Calculated properties

Calculations on an O atom (in AlClHO; bonded to H and Al; accepting an H bond from O) of the adsorbed product of the step O-AlMeCl* + H2O → O-AlCl(OH)* + CH4 (earlier: AlMe2Cl monomer binds at O-H and loses Me as CH4) on (0001)-oriented hexagonal La₂O₃ with a hydroxylated surface carrying 10.0 OH sites per nm² (θ = 0.83 nm⁻²) with r2SCAN ΔSCF on r2SCAN+rVV10 geometries (remark: its lab check passed, but had no case like this; one of several forms of this termination; the surface is metastable, as it has a lower form; the substrate's O line converged slowly; the product may have lower forms) yield an initial-state O 1s chemical shift referenced to the substrate signal of 1.15 eV.
Calculations on a surface O atom (bonded to Si, and to O of the adsorbate; 2.2 Å below the adsorbate-free surface's top heavy atom) beside adsorbed atomic O on α-quartz SiO₂(10-10) carrying 7.6 nm⁻² of vicinal silanols (θ = 0.76 nm⁻²) with r2SCAN ΔSCF on r2SCAN+rVV10 geometries (remark: its lab check passed, but had no case like this; at best metastable, as a reacted form is lower; a bond of the surface opens) yield an initial-state O 1s chemical shift referenced to the substrate signal of 1.39 eV.
Calculations on an O atom (in C7H5CoO2; bonded to C, and to 2 Hf of the surface) of reacted CoCp(CO)2 (turned into C7H7CoNO2 (with NH2 from the slab, on Hf)) on aminated monoclinic HfO2(001), with 3.8 bridging NH2 and 3.8 bridging OH per nm² (coverage 0.95 per nm²) with r2SCAN ΔSCF on r2SCAN+rVV10 geometries (remark: not checked against measurements; the surface is metastable, as it has a lower form; other products may be lower) yield an initial-state part of the O 1s shift (relative to O bonded to C in gaseous CoCp(CO)2) of -1.38 eV.